Simulation summary

At the r2SCAN+U level, the (011) surface of BaVO3 (space group P1) shows a ΔE_ads(NH3) at a metal/metalloid cation site of -1.09 eV.